r²SCAN predicts that intermetallic Pd6Ag2Sn [C2/m] has a plasma energy of 4.85 eV, a root-mean-square Fermi velocity of 6.33 ×10⁵ m/s, a ρ_0 × λ of 14.2 ×10⁻¹⁶ Ω m², a minimum plasma frequency of 4.41 eV, a maximum plasma energy ħω_p of 5.16 eV and a product of bulk resistivity and mean free path (ρ_0λ) along the optimal axis of 12.8 ×10⁻¹⁶ Ω m². r²SCAN gives Yb(NH2)2 [I41/amd] a plasma energy of 1.43 eV, a root-mean-square Fermi velocity of 1.35 ×10⁵ m/s, a ρ_0 × λ of 74.1 ×10⁻¹⁶ Ω m², a minimum plasma frequency of 1.33 eV, a maximum plasma energy ħω_p of 1.48 eV and a product of bulk resistivity and mean free path (ρ_0λ) along the optimal axis of 69.0 ×10⁻¹⁶ Ω m². r²SCAN predicts that intermetallic FePd12Cu3 [P4/mmm] has a plasma energy of 5.28 eV, a root-mean-square Fermi velocity of 3.90 ×10⁵ m/s, a ρ_0 × λ of 9.00 ×10⁻¹⁶ Ω m², a minimum plasma frequency of 4.99 eV, a maximum plasma energy ħω_p of 5.41 eV and a product of bulk resistivity and mean free path (ρ_0λ) along the optimal axis of 8.49 ×10⁻¹⁶ Ω m². r²SCAN predicts that Pd5Ge [Cmmm] has a plasma energy of 4.39 eV, a root-mean-square Fermi velocity of 4.62 ×10⁵ m/s, a ρ_0 × λ of 12.6 ×10⁻¹⁶ Ω m², a minimum plasma frequency of 2.72 eV, a maximum plasma energy ħω_p of 5.45 eV and a product of bulk resistivity and mean free path (ρ_0λ) along the optimal axis of 8.23 ×10⁻¹⁶ Ω m².